First-principles data

At the r2SCAN level, the 193Ir Mössbauer spectrum of CaIrAl (space group Pbcm) shows a quadrupole splitting (Ir) of 2.63 mm/s, a field gradient Vzz (Ir) of 16.6 ×10²¹ V/m² and a field gradient's asymmetry (Ir) of 0.40.